Calculations on CrNi4 (space group #87) with DFT-PBEsol yield a DOS within ~0.4 eV of EF of 1.352 states/eV per atom and a maximum phonon frequency at Γ (simulation cell) of 294.6 cm^-1.
Calculations on Zn4In3HgAl4 (space group #107) with rev-vdW-DF2 (remark: doubtful) yield a DOS within ~0.4 eV of EF of 0.326 states/eV per atom.
With DFT-HSE06, we obtain for FeN (space group I4/mmm) a DOS within ~0.4 eV of EF of 0.211 states/eV per atom and a maximum spin magnetic moment on a single atom of 4.018 μ_B.
With SCAN+rVV10, we obtain for Pt6ZnGa (space group #65) a DOS within ~0.4 eV of EF of 0.895 states/eV per atom.
Calculations on Hf2TiFe6Sn3 (space group #71) with DFT (LDA) yield a DOS within ~0.4 eV of EF of 0.594 states/eV per atom.
With r2SCAN+D3(BJ), we obtain for AsBi5 (space group Cm) a DOS within ~0.4 eV of EF of 0.175 states/eV per atom.
With BEEF-vdW, we obtain for TaVB4 (space group #191) (SL with (m, n) = (2, 2)) a DOS within ~0.4 eV of EF of 0.395 states/eV per atom.
With DFT-r2SCAN, we obtain for Pd2B (space group #58) a DOS within ~0.4 eV of EF of 0.257 states/eV per atom.